DFT results

PET-OMat-S (machine-learned potential) gives Mg5HgS6 (space group P3m1) a volume of 23.7 Å³ per atom.
LDA predicts that NbN (niobium(III) nitride) (space group I4$_1$md) has an elastic constant C33 of 678.8 GPa and an elastic constant C44 of 235.3 GPa.